First-principles data

| Crystal | Case | Theory | Remark | Energy of the transition state relative to the gas-phase reactant [eV] |
|---|---|---|---|---|
| CH3CH2I* dissociation to CH3CHI* + H* on CH2CHCH2/Rh(111) with 3.0 CH2CHCH2 species/nm² | slab area 1.01 × 10⁻¹⁴ cm² per cell | optB88-vdW//rev-vdW-DF2 | the same calculation in rev-vdW-DF2 missed its lab check on clean surfaces' barriers; the barrier may be too high, as the path starts above the reactants' lowest state; any barrier to entering the layer is left out | 0.06 |
| the reaction N2H4* → 2 NH2* on Ru(10-15) precovered with 1.8 PhEt per nm² | 1.69 nm² cell, PhEt: ethylbenzene | r2SCAN+rVV10//rev-vdW-DF2 | the same calculation in rev-vdW-DF2 missed its lab check on clean surfaces' barriers; any barrier to entering the layer is left out | -1.17 |
| CH3CH2OH* → CH3CHOH* + H* on Ir(111) with 2.5 Me-amd per nm² | 1.61 nm² cell, Me-amd: N,N'-dimethylacetamidinate | r2SCAN+rVV10//rev-vdW-DF2 | the same calculation in rev-vdW-DF2 missed its lab check on clean surfaces' barriers; any barrier to entering the layer is left out | -0.13 |
| H-abstraction step Mo((CH3)3CN)2(N(CH3)2)2* → Mo((CH3)3CN)2(CH3NCH2)(N(CH3)2)* + H* on Mo(110) with a CO precoverage of 9.1 per nm² | slab area 1.75 × 10⁻¹⁴ cm² per cell | rev-vdW-DF2 | this method missed its lab check on clean surfaces' barriers; any barrier to entering the layer is left out | -0.75 |